Computed values

r²SCAN+rVV10 gives the (110) surface of half-Heusler LiMgSb (F-43m) a valence band maximum below the vacuum level of 4.62 eV.

r²SCAN+U predicts that the (112̄0) surface plane of FeCsF₆ (R3̄) has a valence band maximum below the vacuum level of 9.51 eV.

r²SCAN gives the (100) surface plane of InAgS₂ (P4₁2₁2) a valence band maximum below the vacuum level of 5.99 eV.

r²SCAN+U gives the (111) surface plane of NiBa₂TeO₆ (Fm3̄m) a valence band maximum below the vacuum level of 4.83 eV.

r²SCAN+rVV10 gives the (100) surface plane of Ag₂HfTiO₁₀As₂ (Pna2₁) a valence band maximum below the vacuum level of 6.94 eV.

r²SCAN predicts that the (110) surface plane of CrScMgS₄ (Imma) has a valence band maximum below the vacuum level of 5.65 eV.

r²SCAN+rVV10 predicts that the (112) surface plane of BiGeO₄ (I4₁/a) has a valence band maximum below the vacuum level of 6.43 eV.

r²SCAN gives the (111) surface plane of V₄CeO₁₂ (P4/nbm) a valence band maximum below the vacuum level of 8.63 eV.

r²SCAN+rVV10 predicts that the (221̄) surface plane of PtRaH₃ (C2/c) has a valence band maximum below the vacuum level of 3.67 eV.

r²SCAN predicts that the (110) surface plane of half-Heusler CoHfSb (F4̄3m) (no spin) has a valence band maximum below the vacuum level of 4.11 eV.

r²SCAN predicts that the (010) surface plane of InZnON (Pca2₁) has a valence band maximum below the vacuum level of 5.73 eV.

r²SCAN+rVV10 gives the (010) surface plane of Zn₃AsI₃ (Pmm2) a valence band maximum below the vacuum level of 6.47 eV.

r²SCAN+rVV10 gives the (111) surface plane of InNa₅Se₄ (Pbca) a valence band maximum below the vacuum level of 4.00 eV.

r²SCAN predicts that the (101) surface plane of marcasite FeTe₂ (no spin) has a valence band maximum below the vacuum level of 4.68 eV.

GGA-PBEsol predicts that the (100) surface of NaAuS (Ccc2) has a valence band maximum below the vacuum level of 3.68 eV.

r²SCAN gives the (010) surface plane of HfRb₂O₃ (Pnma) a valence band maximum below the vacuum level of 3.78 eV.

r²SCAN+rVV10 gives the (0001) surface plane of AcKS₂ (P6₃/mmc) a valence band maximum below the vacuum level of 3.02 eV.

r²SCAN predicts that the (010) surface plane of Si₅As₂ (Cmcm) has a valence band maximum below the vacuum level of 5.06 eV.

r²SCAN gives the (112̄0) surface plane of PtZnO₃ (R3c) a valence band maximum below the vacuum level of 5.90 eV.

r²SCAN+rVV10 predicts that the (201̄) surface plane of AgTe₄ (C2) has a valence band maximum below the vacuum level of 4.56 eV.

r²SCAN gives the (101) surface plane of GaTlCs₆Sb₄ (P1̄) a valence band maximum below the vacuum level of 2.54 eV.

r²SCAN gives the (10-14) surface of PbMgS2 (R-3m) a valence band maximum below the vacuum level of 4.51 eV.

r²SCAN gives the (010) surface of Li5SbO5 (C2/m) a valence band maximum below the vacuum level of 5.66 eV.

r²SCAN+rVV10 gives the (100) surface plane of BiMg₂KSe (P2₁/c) a valence band maximum below the vacuum level of 4.39 eV.

r²SCAN+rVV10 gives the (0001) surface plane of Pb₂TeI₂ (R3̄m) a valence band maximum below the vacuum level of 6.13 eV.

r²SCAN+rVV10 predicts that the (112̄2) surface plane of CuRbSe (P6̄m2) has a valence band maximum below the vacuum level of 2.89 eV.

r²SCAN gives the (11-20) surface of AlRhO3 (R3c) a valence band maximum below the vacuum level of 5.73 eV.

r²SCAN+rVV10 gives the (0001) surface plane of PdMgO₃ (R3̄) a valence band maximum below the vacuum level of 7.87 eV.

r²SCAN+rVV10 gives the (101̄2) surface plane of Ge₃Te₂Se (P3̄m1) a valence band maximum below the vacuum level of 4.39 eV.

r²SCAN gives the (0001) surface plane of ScBiO₃ (R3̄) a valence band maximum below the vacuum level of 4.06 eV.

r²SCAN gives the (112̄0) surface plane of Ga₃NaN₃H (P3m1) a valence band maximum below the vacuum level of 3.79 eV.

r²SCAN predicts that the (111) surface plane of SnGa₄S₄ (Pa3̄) has a valence band maximum below the vacuum level of 6.05 eV.